Computed values

Crystal; Symmetry; System; Theory; Result; expt.
In6WO12; R-3; +1.2% uniaxial strain along [0001]; PBEsol; "direction-averaged hole mass mh (harmonic mean) 8.590 mₑ; E_strain 0.950 meV/atom; longitudinal stress in uniaxial tension (+) or compression (−) 2.244 GPa"; -
tetragonal Hf4N4Zr; I4/m, No. 87; -1% isotropic strain within the (001) plane; HSE06; volume 12.8 Å3/atom; -
MnAlGe; Pmmn; spins parallel; PBEsol; "N(E) within ~0.4 eV of EF 0.571 states/eV per atom; DOS spin polarization near EF -40.43 %; maximum local spin moment 1.709 μB"; MnAlGe (Cu2Sb type, P4/nmm): ordered moment 1.7 μB (for Mn, M(I) site)
tetragonal MgMoZr2; P4/mmm, No. 123; uniaxially strained by +0.75% along [001]; r2SCAN; volume 20.7 Å3/atom; -